First-principles data

With r²SCAN+rVV10, we obtain for C18H20CuN4O6 (space group P-1, #2) (remark: without LO-TO splitting) a highest Γ-point phonon frequency of 3212 cm^-1.